Calculated properties

## aluminum at the Σ9 (221)[1-10] symmetric tilt grain boundary in bcc molybdenum, substituting for Mo 2.7 Å from the boundary plane, one solute atom per 0.89 nm²
DFT-r2SCAN results
remark: this method missed its lab check
segregation energy ΔE_seg from a bulk Mo substitutional site (negative if bound): -0.17 eV